Simulation summary

hexagonal CSi (P6_3/mmc, no. 194) by PET-OMat-S (machine-learned potential) → energy relative to the P3m1 phase 337.7 meV/atom